Computed values

crystal & space group & system & functional & remark & work function φ [eV] \\
\hline
BiLuO2 (11-20) surface & No. 166 & 6.8 Å thick film & GGA-PBEsol & doubtful & 2.86 \\
GaMnGe (001) surface & No. 139 & 17.2 Å thick film & GGA-PBEsol & - & 4.79 \\
In2Ni4Sr (101) surface & No. 140 & 13.8 Å thick film & r2SCAN+rVV10 & - & 3.61 \\
Zn4TaZr5 (110) surface & No. 123 & 4.7 Å thick film & BEEF-vdW & - & 3.86 \\
AuPtLaSi2 & - & thin (100)-oriented layer, ≈11-Å-thick layer with the outermost Au substituted by Zn, indices in the ordered crystal's lattice basis & GGA-PBEsol & - & 4.14 \\
NbZr2HfN4 (11-20) surface & No. 166 & 4.8 Å thick film & HSE & - & 3.22 \\
NiHfSi2 (100) surface & No. 129 & 3.7 Å thick film & GGA-PBEsol & - & 4.51 \\
VPd7 & I4/mmm & (100) surface, 3.9 Å film & r2SCAN+rVV10 & - & 4.92 \\
ordered ZrZnGa0.5Al0.5 & - & thin (11-20)-oriented layer, around 8 Å in thickness & GGA-PBEsol & - & 4.46 \\
ZrTiCoPd & - & (110) film, about 8 Å thick (on the ordered crystal's own axes) & SCAN+rVV10 & - & 4.02 \\
PdRh2 (100) surface & No. 139 & 5.4 Å thick film & SOGGA & - & 4.78 \\
TiTa5 & P21/m & (001) surface, 16.0 Å film & HISS & - & 3.86 \\
ordered InP0.2As0.8 (110) surface & No. 139 & 11.2 Å thick film & HSE & - & 4.77 \\
Sc3ZnAl3Ge2 & P-62m & (10-10) surface, 11.7 Å film & HSE & - & 3.31 \\
Al3Cu2 (11-20) surface & No. 164 & 4.1 Å thick film & r²SCAN & - & 4.51 \\
SnZrSe4 & No. 31 & 2D form, N = 3 layers & r²SCAN & - & 6.14 \\
Pt3YP (100) surface & No. 107 & 7.9 Å thick film & MS1 & - & 4.07 \\
Rh6VTi5 (010) surface & No. 71 & 10.3 Å thick film & GGA-PBEsol & - & 4.42 \\
Cu6La2P3 (10-10) surface & No. 189 & 12.4 Å thick film & BEEF-vdW & - & 3.11 \\
Ni2BaGe (10-10) surface & No. 194 & 3.6 Å thick film & HSE & - & 3.63 \\
SrIr4Ga2Ge4 & - & (001) film, about 9 Å thick (on the ordered crystal's own axes), with Pb for the outermost Ge & mBEEF & - & 4.43 \\
In3AuYb3Ge2 (10-10) surface & No. 189 & 12.6 Å thick film & GAM & - & 3.18 \\
Bi2AgNi (11-20) surface & No. 164 & 12.9 Å thick film & OFR2 & - & 4.29 \\
Ga2AuMgBa (100) surface & No. 44 & 4.5 Å thick film & r²SCAN & - & 2.51 \\